Computed values

## monoclinic As1 Co1 P1 (No. 14)
MACE-MPA-0 (machine-learned potential) results
bulk modulus: 162 GPa

## monoclinic Ag1 Bi1 Se3 Sr1 (No. 11)
PBEsol results
bulk modulus: 44 GPa

## CaCu2As2 (P4/nmm)
PBEsol results
bulk modulus: 91 GPa

## tetragonal Ir1 Nb4 Ti4 (No. 139)
SevenNet-l3i5 (machine-learned potential) results
bulk modulus: 167 GPa

## tetragonal Cu1 Sb1 Sr2 (No. 139)
r2SCAN results
bulk modulus: 37 GPa

## tetragonal Sb1 Te1 Y2 (No. 123)
PET-OMAD-S (machine-learned potential) results
bulk modulus: 64 GPa

## Hf3Zr2TaN6 (P3m1)
MACE-MPA-0 (machine-learned potential) results
bulk modulus: 264 GPa

## tetragonal ordered SrMg₀.₅Zn₀.₅ (No. 123)
HSE06 results
bulk modulus: 21 GPa

## rhombohedral As1 La1 S1 Sr1 (No. 160)
PBEsol results
bulk modulus: 58 GPa

## tetragonal B1 Cu1 S2 (No. 122)
MACE-MPA-0 (machine-learned potential) results
bulk modulus: 107 GPa

## tetragonal Co4 Rh1 Ti5 (No. 123)
SevenNet-l3i5 (machine-learned potential) results
bulk modulus: 172 GPa

## monoclinic Ca6 S4 Se1 Te1 (No. 5)
PBEsol results
bulk modulus: 55 GPa

## tetragonal Au3 Cu3 Y8 Zn2 (No. 139)
PBEsol results
bulk modulus: 82 GPa

## cubic Co1 Hf12 Pt3 (No. 202)
MACE-MPA-0 (machine-learned potential) results
bulk modulus: 128 GPa

## monoclinic Au3 Ba1 In2 Tl1 (No. 6)
PBEsol results
bulk modulus: 67 GPa

## tetragonal Ca1 Cl4 Cu1 (No. 140)
PET-OMat-S (machine-learned potential) results
bulk modulus: 40 GPa